First-principles data

* monoclinic Nb1 S4 Te4 W3 (Pm): PBE+D3(BJ) average volume per atom 21 A^3/atom
* rhombohedral As1 Li2 O12 Sb1 Sr6 (R-3): DFT-PBE (remark: doubtful: it includes the strain energy of another functional's geometry) E_mix (ref. LiSr₃SbO₆ and LiSr₃AsO₆, both R-3c) 1.652 meV atom⁻¹